Computed values

We ran DFT-PBEsol on a sheet of WMo3S8 (+4.5% uniaxial strain along a shortest lattice vector) and found that its ionization energy is 5.87 eV. When a sheet of GaTe (+6% uniaxial strain in its plane, at right angles to a shortest lattice vector, other dimensions held) is calculated with PW91, the ionization energy is 5.32 eV.